First-principles data

MgZn5Te6 (space group P3m1), Sb_Te (site 5 of 6), 1 in 18
functional: DD-r2SCANH
remark: doubtful
calculated maximum bandgap in the neighbourhood of the Fermi energy: 1.916 eV
total magnetization of the cell: 0.000 Bohr magnetons
largest atomic spin magnetic moment: 0.000 Bohr magnetons

Au2InSn, slab cut parallel to the (11-20) plane, about 8 Å thick (on the ordered crystal's own axes)
functional: HSE03
WF: 4.29 eV